Calculated properties

- BaBi3 [C2/m]: r2SCAN+rVV10 elastic constant C44 13.1 GPa, elastic constant C55 20.5 GPa, elastic constant C66 22.3 GPa, elastic constant C15 3.8 GPa, elastic constant C25 -2.5 GPa, elastic constant C35 1.3 GPa
- C10H21NO3 [P21]: r2SCAN+rVV10 nearest-neighbour H–O distance 0.98 angstrom, nearest-neighbour C–H distance 1.09 angstrom, nearest-neighbour O–N distance 1.38 angstrom
- Cu2ZnGeTe4 [I-42m]: r2SCAN+rVV10 K/G 2.16, speed of sound (longitudinal) 3.92 km/s, transverse sound velocity 2.09 km/s, average speed of sound 2.34 km/s, θD 233 K, minimum lattice thermal conductivity κ_min 0.50 W m⁻¹ K⁻¹
- B2S2O9 [C2]: r2SCAN+rVV10 shifted to the HSE06 gap refractive index at 589 nm in a direction 3° from the a axis 1.62, refractive index along the b axis at 589 nm 1.63, refractive index at 589 nm for light polarized nearly perpendicular to the ab plane 1.65
- NiICl4 [C2/c]: r2SCAN+U+rVV10 total magnetic moment per atom 0.2 μB per atom
- Na2MnGe2Se6 [I4/mcm]: r2SCAN+rVV10 elastic constant C11 29.7 GPa, elastic constant C12 17.2 GPa, elastic constant C13 8.1 GPa, elastic constant C33 75.0 GPa, elastic constant C44 7.7 GPa, elastic constant C66 16.7 GPa
- Ca2Pt2In [C2/c]: r2SCAN meta-GGA elastic constant C11 127 GPa, elastic constant C12 51.5 GPa, elastic constant C13 65.1 GPa, elastic constant C22 110 GPa, elastic constant C23 52.6 GPa, elastic constant C33 124 GPa
- LaCo6Sn4 [P-6m2]: r2SCAN meta-GGA closest Co–Co contact distance 2.41 angstrom, nearest-neighbour Co–Sn distance 2.55 angstrom, nearest-neighbour La–Sn distance 3.19 angstrom